Computed values

Calculations on a Ga atom (bonded to 5 O at 1.89 to 2.02 Å) (the higher in coupling of 2 such) in amorphous Ga2O3 (defect-free, quenched sample 5) with r2SCAN with semicore states (remark: such values missed their lab check; a learned potential made the glass) yield a ⁷¹Ga QCC (C_Q) of 17.6 MHz.
Calculations on a Ga atom (neighbours O at 1.86, 1.88 and 1.94 Å; H at 1.54 Å; nearest metal Ga at 3.12 Å; 1.54 Å from the defect) at interstitial H (charge -1; as H on metal; nearest metals Ga at 1.5 Å, Ga at 2.5 Å, Ga at 3.0 Å, Ga at 3.1 Å and Ga at 3.3 Å) in amorphous In-Ga-O with In:Ga = 1:2 with r2SCAN meta-GGA (remark: such values missed their lab check; a learned potential made the glass; usually not the lowest form at this charge) yield a ⁷¹Ga QCC (C_Q) of -32.3 MHz and an electric-field-gradient (EFG) asymmetry η of 0.82.
Calculations on a Ga atom (bonded to 5 O; 3.66 Å from the defect) at an O vacancy holding one H (charge -1; as H on metal; the missing O was bonded to 3 Ga and 1 Zn; nearest metals Ga at 1.5 Å, Ga at 1.8 Å, Zn at 2.2 Å, Ga at 2.4 Å and Zn at 3.4 Å) in amorphous In-Ga-Zn oxide (In:Ga:Zn = 1:4:1) with HSE06 on r2SCAN geometries (remark: such values missed their lab check; a learned potential made the glass; it may ionize in a larger cell; metals trap two of the electrons, and in HSE06 such forms are almost never as stable as charge +1) yield a ⁷¹Ga QCC (C_Q) of 17.5 MHz.
Calculations on a Ga atom (bonded to 5 O; to 4 O without the defect; 2.77 Å from the defect) at interstitial H (charge -1; as a hydroxyl; nearest metals Ga at 2.4 Å, Ga at 2.7 Å, In at 2.7 Å, Ga at 2.8 Å and In at 3.2 Å) in amorphous In-Ga-O with In:Ga = 1:5 with HSE06 on r2SCAN geometries (remark: such values missed their lab check; a learned potential made the glass; it may ionize in a larger cell; metals trap two of the electrons, and in HSE06 such forms are almost never as stable as charge +1) yield a ⁷¹Ga QCC (C_Q) of -22.1 MHz.